Calculated properties

With PBEsol, we obtain for the (110) surface of TbHg (Pm-3m) (10.4 Å film) a WF of 3.39 eV.
With HISS, we obtain for the (001) cubic CmAs surface (Fm-3m, No. 225) (11.6 Å slab) (remark: doubtful) a WF of 3.99 eV.